Computed values

Q: What does transition-state theory on optB88-vdW//r2SCAN+rVV10 give for the reaction HexSH → SH* + C6H13* (HexSH = hexanethiol) on bare TiN(100) slab (1.16 nm² cell, gas at 10 Pa) (remark: r2SCAN+rVV10 missed its lab check on sticking probabilities; crowded by its periodic images; the product can fall back, so it assumes a further step that takes 1 s; with estimated vibrations)?
A: The base-10 logarithm of the per-site net rate in s⁻¹ at 150 °C, assuming no competing reactions is 1.4, the base-10 logarithm of the per-site net rate in s⁻¹ at 250 °C, assuming no competing reactions is 1.3, the base-10 logarithm of the per-site net rate in s⁻¹ at 350 °C, assuming no competing reactions is -0.3 and the base-10 logarithm of the per-site net rate in s⁻¹ at 450 °C, assuming no competing reactions is -2.3.

Task: estimate the transition-state theory on r2SCAN+rVV10 result for the reaction O-H* + Hf(OtBu)4 → O-Hf(OtBu)3* + tBuOH (Hf(OtBu)4 = tetrakis(tert-butoxo)hafnium) at a full inhibitor layer of acetylacetone (enol) (bound by Hacac + OH* → C5H7O2* + H2O; 3.3 per nm²) on amorphous HfO2 with 6.7 OH per nm² (1.19 nm² cell, gas at 10 Pa) (remark: not checked against measurements; crowded by its periodic images; from a constrained structure, not a true saddle; one patch of a glass that a learned potential made; the final products' energy is unknown; with estimated vibrations).
Answer: base-10 logarithm of the per-site net rate in s⁻¹ at 150 °C, assuming no competing reactions -45.3, base-10 logarithm of the per-site net rate in s⁻¹ at 250 °C, assuming no competing reactions -38.2 and base-10 logarithm of the per-site net rate in s⁻¹ at 350 °C, assuming no competing reactions -33.4

Task: estimate the transition-state theory on rev-vdW-DF2//r2SCAN+rVV10 result for the reaction HfCl4 → HfCl3* + Cl* at a full inhibitor layer of ethanol (bound by EtOH → C2H5O* + ½ H2; 5.7 per nm²) on bare ruthenium(0001) (1.57 nm² cell, gas at 10 Pa) (remark: not checked against measurements; a higher saddle may lie on the way; from a constrained structure, not a true saddle; the inhibitors move aside, over an unknown barrier; the top may be a constrained point on the way into the layer; with estimated vibrations).
Answer: base-10 logarithm of the per-site net rate in s⁻¹ at 150 °C, assuming no competing reactions -5.5, base-10 logarithm of the per-site net rate in s⁻¹ at 250 °C, assuming no competing reactions -4.6 and base-10 logarithm of the per-site net rate in s⁻¹ at 350 °C, assuming no competing reactions -3.9

Task: estimate the transition-state theory on rev-vdW-DF2//r2SCAN+rVV10 result for the reaction Mo(C6H6)2 → C12H11Mo* + H* (by C-H scission) on bare platinum(111) (1.07 nm² cell, gas at 10 Pa) (remark: this method missed its lab check on sticking probabilities; assumes that the H is carried off; crowded by its periodic images; its electronic state is in doubt; the adsorbed molecule has a nearly broken bond).
Answer: base-10 logarithm of the per-site net rate in s⁻¹ at 150 °C, assuming no competing reactions -0.7, base-10 logarithm of the per-site net rate in s⁻¹ at 250 °C, assuming no competing reactions 2.1, base-10 logarithm of the per-site net rate in s⁻¹ at 350 °C, assuming no competing reactions 3.7 and base-10 logarithm of the per-site net rate in s⁻¹ at 450 °C, assuming no competing reactions 4.1

Q: What does transition-state theory on HSE06-D3(BJ)//r2SCAN+rVV10 give for the reaction SiMe3(NMe2) → SiMe3* + NMe2* (opening one of the surface's Si-O bonds; SiMe3(NMe2) = (dimethylamino)trimethylsilane) on α-cristobalite SiO2(101) surface with 4.9 Cl atoms per nm² (1.63 nm² cell, gas at 10 Pa) (remark: r2SCAN+rVV10 missed its lab check on sticking probabilities; the product can fall back, so it assumes a further step that takes 1 s; with estimated vibrations)?
A: The base-10 logarithm of the per-site net rate in s⁻¹ at 150 °C, assuming no competing reactions is -42.2, the base-10 logarithm of the per-site net rate in s⁻¹ at 250 °C, assuming no competing reactions is -37.3, the base-10 logarithm of the per-site net rate in s⁻¹ at 350 °C, assuming no competing reactions is -33.9 and the base-10 logarithm of the per-site net rate in s⁻¹ at 450 °C, assuming no competing reactions is -31.5.

Q: What does transition-state theory on optB88-vdW//r2SCAN+rVV10 give for the reaction MoCl5 → MoCl4* + Cl* at a full inhibitor layer of ethanol (bound by EtOH + OH* → C2H5O* + H2O; 4.7 per nm²) on amorphous Ta2O5 with 4.7×10¹⁴ OH/cm² (1.27 nm² cell, gas at 10 Pa) (remark: not checked against measurements; an unconfirmed saddle; in the adsorbed product the ligand only bridges to the surface; one patch of a glass that a learned potential made; the product can fall back, so it assumes a further step that takes 1 s; the slab has a lower form; with estimated vibrations)?
A: The base-10 logarithm of the per-site net rate in s⁻¹ at 250 °C, assuming no competing reactions is -11.9, the base-10 logarithm of the per-site net rate in s⁻¹ at 400 °C, assuming no competing reactions is -12.2 and the base-10 logarithm of the per-site net rate in s⁻¹ at 550 °C, assuming no competing reactions is -12.3.

Task: estimate the transition-state theory on optB88-vdW//r2SCAN+rVV10 result for the reaction MoCp2H2 → MoH(C5H5)2* + H* (MoCp2H2 = bis(cyclopentadienyl)dihydridomolybdenum) at a full inhibitor layer of bis(dimethylamino)dimethylsilane (bound by SiMe2(NMe2)2 → SiC6H17N2* + ½ H2; 2.0 per nm²), less one molecule per cell, on bare molybdenum(110) (1.54 nm² cell, gas at 10 Pa) (remark: not checked against measurements; with estimated vibrations).
Answer: base-10 logarithm of the per-site net rate in s⁻¹ at 150 °C, assuming no competing reactions 4.2, base-10 logarithm of the per-site net rate in s⁻¹ at 250 °C, assuming no competing reactions 4.2 and base-10 logarithm of the per-site net rate in s⁻¹ at 350 °C, assuming no competing reactions 4.1

Q: What does transition-state theory on rev-vdW-DF2//r2SCAN+rVV10 give for the reaction C2H3O2* + H* → CH4 + CO2* at a full inhibitor layer of acetic acid (bound by AcOH + NH2* → C2H3O2* + NH3; 4.3 per nm²) on amorphous Si3N4 with 4.3 NH2 and 4.3 NH per nm² (1.16 nm² cell) (remark: r2SCAN+rVV10 missed its lab check on layers' densities and losses; its edge-sharing tetrahedra may be unusually reactive; one patch of a glass that a learned potential made; the loss may only thin the layer; the slab has a lower form; with estimated vibrations)?
A: The base-10 logarithm of the per-site net rate in s⁻¹ at 150 °C, assuming no competing reactions is -28.1, the base-10 logarithm of the per-site net rate in s⁻¹ at 250 °C, assuming no competing reactions is -20.2, the base-10 logarithm of the per-site net rate in s⁻¹ at 350 °C, assuming no competing reactions is -14.8 and the base-10 logarithm of the per-site net rate in s⁻¹ at 450 °C, assuming no competing reactions is -10.9.

Q: What does transition-state theory on r2SCAN+rVV10 give for the reaction [C2H3O2]* + MoOF4 → F* + [C2H3O2]MoOF3* at a full inhibitor layer of acetic acid (bound by AcOH → C2H3O2* + ½ H2; 7.4 per nm²) on bare tungsten(110) (1.48 nm² cell, gas at 10 Pa) (remark: not checked against measurements; a higher saddle may lie on the way; each molecule is taken to wait as the bound ion; from a constrained structure, not a true saddle; the adsorbed precursor is ionized, so this holds only at about one per cell; the product can fall back, so it assumes a further step that takes 1 s; with estimated vibrations)?
A: The base-10 logarithm of the per-site net rate in s⁻¹ at 250 °C, assuming no competing reactions is -15.1, the base-10 logarithm of the per-site net rate in s⁻¹ at 400 °C, assuming no competing reactions is -13.7 and the base-10 logarithm of the per-site net rate in s⁻¹ at 550 °C, assuming no competing reactions is -13.7.

Q: What does transition-state theory on optB88-vdW//r2SCAN+rVV10 give for the reaction pyridine → C5H4N* + H* (by C-H scission) on bare C54-TiSi2(001) (1.57 nm² cell, gas at 10 Pa) (remark: r2SCAN+rVV10 missed its lab check on sticking probabilities; assumes that the H is carried off; other bonds change too; the slab has a lower form)?
A: The base-10 logarithm of the per-site net rate in s⁻¹ at 150 °C, assuming no competing reactions is 4.5, the base-10 logarithm of the per-site net rate in s⁻¹ at 250 °C, assuming no competing reactions is 4.4, the base-10 logarithm of the per-site net rate in s⁻¹ at 350 °C, assuming no competing reactions is 4.4 and the base-10 logarithm of the per-site net rate in s⁻¹ at 450 °C, assuming no competing reactions is 4.3.

Q: What does transition-state theory on rev-vdW-DF2//r2SCAN+rVV10 give for the reaction O-[C3H9Si]* + HfCl4 → O-HfCl3* + [C3H9Si]Cl at a full inhibitor layer of (dimethylamino)trimethylsilane (bound by SiMe3(NMe2) + H* → SiC3H9* + C2H7N; 3.4 per nm²) on amorphous InGaZnO4 with 6.9×10¹⁴ OH/cm² (1.16 nm² cell, gas at 10 Pa) (remark: not checked against measurements; one patch of a glass that a learned potential made; the slab has a lower form; with estimated vibrations)?
A: The base-10 logarithm of the per-site net rate in s⁻¹ at 150 °C, assuming no competing reactions is -22.3, the base-10 logarithm of the per-site net rate in s⁻¹ at 250 °C, assuming no competing reactions is -18.4 and the base-10 logarithm of the per-site net rate in s⁻¹ at 350 °C, assuming no competing reactions is -15.8.

Task: estimate the transition-state theory on optB88-vdW//r2SCAN+rVV10 result for the reaction HfCl4 → HfCl3* + Cl* at a full inhibitor layer of bis(dimethylamino)dimethylsilane (bound by SiMe2(NMe2)2 + H* → SiC4H12N* + C2H7N; 1.9 per nm²), less one molecule per cell, on disordered RuO2 layer on Ru(0001), with 3.8 OH per nm² (a model of ruthenium's native oxide) (1.57 nm² cell, gas at 10 Pa) (remark: not checked against measurements; its electronic state is in doubt; one patch of a glass that a learned potential made; with estimated vibrations).
Answer: base-10 logarithm of the per-site net rate in s⁻¹ at 150 °C, assuming no competing reactions 4.2, base-10 logarithm of the per-site net rate in s⁻¹ at 250 °C, assuming no competing reactions 4.1 and base-10 logarithm of the per-site net rate in s⁻¹ at 350 °C, assuming no competing reactions 4.1

Task: estimate the transition-state theory on HSE06-D3(BJ)//r2SCAN+rVV10 result for the reaction SiMe3Cl → SiMe3* + Cl* (SiMe3Cl = chlorotrimethylsilane) on amorphous Al2O3 with 7.2×10¹⁴ OH/cm² (1.11 nm² cell, gas at 10 Pa) (remark: r2SCAN+rVV10 missed its lab check on sticking probabilities; one patch of a glass that a learned potential made; the product can fall back, so it assumes a further step that takes 1 s; the slab has a lower form; with estimated vibrations).
Answer: base-10 logarithm of the per-site net rate in s⁻¹ at 150 °C, assuming no competing reactions -9.0, base-10 logarithm of the per-site net rate in s⁻¹ at 250 °C, assuming no competing reactions -10.0, base-10 logarithm of the per-site net rate in s⁻¹ at 350 °C, assuming no competing reactions -10.7 and base-10 logarithm of the per-site net rate in s⁻¹ at 450 °C, assuming no competing reactions -11.2

Task: estimate the transition-state theory on rev-vdW-DF2//r2SCAN+rVV10 result for the reaction Ru(tmm)(CO)3 → Ru(tmm)(CO)2* + CO* (Ru(tmm)(CO)3 = tricarbonyl(trimethylenemethane)ruthenium) at a full inhibitor layer of 2,2,6,6-tetramethyl-3,5-heptanedione (enol) (bound by Hthd → C11H19O2* + ½ H2; 1.3 per nm²), less one molecule per cell, on bare copper(111) (1.48 nm² cell, gas at 10 Pa) (remark: not checked against measurements; an unconfirmed saddle; the inhibitors move aside, over an unknown barrier; the product can fall back, so it assumes a further step that takes 1 s; with estimated vibrations).
Answer: base-10 logarithm of the per-site net rate in s⁻¹ at 150 °C, assuming no competing reactions 0.6, base-10 logarithm of the per-site net rate in s⁻¹ at 250 °C, assuming no competing reactions -2.0 and base-10 logarithm of the per-site net rate in s⁻¹ at 350 °C, assuming no competing reactions -3.8

Task: estimate the transition-state theory on rev-vdW-DF2//r2SCAN+rVV10 result for the reaction MoCl5 → MoCl4* + Cl* at a full inhibitor layer of butanethiol (bound by BuSH + OH* → C4H9S* + H2O; 4.1 per nm²), less one molecule per cell, on amorphous MoO3, OH coverage 4.1 nm⁻² (native MoOx model) (1.46 nm² cell, gas at 10 Pa) (remark: not checked against measurements; a product has no bond to the surface, and might desorb; a structure isn't fully relaxed; a surface atom is drawn up, over an unknown barrier; from a constrained structure, not a true saddle; may be too low, as electrons probably enter the slab's coarsely sampled conduction band; one patch of a glass that a learned potential made; the product can fall back, so it assumes a further step that takes 1 s; with estimated vibrations).
Answer: base-10 logarithm of the per-site net rate in s⁻¹ at 250 °C, assuming no competing reactions -0.9, base-10 logarithm of the per-site net rate in s⁻¹ at 400 °C, assuming no competing reactions -3.0 and base-10 logarithm of the per-site net rate in s⁻¹ at 550 °C, assuming no competing reactions -5.0